Calculated properties

## InGeP (space group P63mc)
PET-MAD-S 1.6 (machine-learned potential) results
remark: without LO-TO splitting
top optical phonon: 316 cm-1